First-principles data

| crystal | system | functional | remark | expansion (+) or contraction (−) of the 7–8 cation layer spacing relative to bulk (numbering starts at the face the polarization points toward) [%] | expansion (+) or contraction (−) of the 8–9 cation layer spacing relative to bulk (numbering starts at the face the polarization points toward) [%] | expansion (+) or contraction (−) of the 9–10 cation layer spacing relative to bulk (numbering starts at the face the polarization points toward) [%] |
|---|---|---|---|---|---|---|
| (0001) slab in vacuum with 10 cation layers cleaved from bulk wurtzite GaN (space group P6_3mc) | 2×2 cell of 35 Å², 1 N³⁻ adsorbed on the positive-polarization face and 1 N³⁻ vacancies on the negative-polarization face | r2SCAN+rVV10 | not checked against measurements | -0.2 | -0.1 | -0.2 |